DFT results

1. As2CaPt2 (P4/nmm): r2SCAN meta-GGA average net Bader charge per Ca atom 1.47 e, average net Bader charge per Pt atom -0.73 e, average net Bader charge per As atom -0.01 e